Formula	Case	Functional	Remark	⁶⁷Zn quadrupole coupling constant (C_Q) [MHz]	Quadrupolar asymmetry
InGaZnO4 (amorphous, low density, 4.75 g/cm³)	Zn atom (neighbours O at 1.88, 1.97 and 1.98 Å; H at 1.74 Å; nearest metal In at 2.99 Å; 1.74 Å from the defect) at an O vacancy holding one H (charge +1; as H on metal; the missing O was bonded to 1 In, 1 Ga and 1 Zn; nearest metals In at 2.0 Å, Zn at 2.0 Å, Ga at 3.4 Å, In at 3.6 Å and Zn at 4.1 Å)	HSE06 on r²SCAN geometries	such values missed their lab check; a learned potential made the glass	-20.2	0.77